Computed values

According to r2SCAN, the neutral molybdenum vacancy in Mo2WHfSi8 in Cmmm (24-atom cell) has a mean outward relaxation of the nearest neighbours around the defect of -0.036 Å and a max. displacement of host atoms of 0.065 Å. At the SevenNet-l3i5 (machine-learned potential) level, a (110)-oriented surface of RbKCdO<sub>2</sub> in I4mm (8.5 Å thick film) shows a specific surface energy of 0.13 J/m². At the PBEsol+DMFT level, WIrRh<sub>3</sub>Ni<sub>3</sub> in P-4m2 shows a highest long-lived on-site d-electron moment in the paramagnetic (PM) phase of 0.190 Bohr magnetons, a maximum instantaneous local moment of a d shell of 1.262 Bohr magnetons and a quasi-particle mass in units of the bare band mass of 1.313. According to r2SCAN+rVV10, Cl substituting for I (site 1 of 2) in CoI3 in C2/m (1 in 24) has an a-axis lattice constant of 6.637 Å, a unit cell dimension b of 11.40 Å, a lattice constant c of 6.799 Å, a ⟨d⟩ from the doped site to its 2 NNs of 2.310 Å and a per-atom volume change ΔV/V<sub>0</sub> of -0.859 %. According to PET-MAD-S 1.6 (machine-learned potential), Pt<sub>2</sub>Pd<sub>9</sub>Cu in P4/mmm has an elastic stiffness c44 of 68.46 GPa and a ν (Hill average) of 0.378. At the BEEF-vdW level, Ba2MgZn3Al4 in P-4m2 shows a DOS within ~0.4 eV of E<sub>F</sub> of 0.535 states/eV per atom. According to PBEsol, Na2CaMgBr6 in R3 has a m<sub>h</sub>* (harmonic average over directions) of 0.893 m_e. According to vdW-DF3-opt2, a (100)-oriented surface of Zr<sub>2</sub>AgAl<sub>2</sub> in P4/mbm (9.9 Å thick film) has an E<sub>vac</sub> − E<sub>F</sub> of 3.97 eV. At the HSE06 level, InAl<sub>5</sub>N<sub>3</sub>As<sub>3</sub> in Cm (remark: doubtful: it includes the strain energy of another functional's geometry) shows an E<sub>f</sub> of -0.55 eV atom⁻¹. According to PET-MAD-S 1.6 (machine-learned potential), CsLiHgF<sub>6</sub> in P312 has a frequency of the lowest Γ-point optical mode (negative values denote imaginary frequencies) of 52.01 cm^-1. According to HSE06, a (100)-oriented surface of Au<sub>4</sub>Cu<sub>3</sub> in I4/mmm (4.4 Å thick film) has a calculated E<sub>gap</sub> of 0.00 eV. According to r2SCAN, Ca<sub>2</sub>Pt<sub>2</sub>Pd<sub>2</sub>P<sub>3</sub> in I-4m2 has a DOS within ~0.4 eV of E<sub>F</sub> of 0.359 states/eV per atom.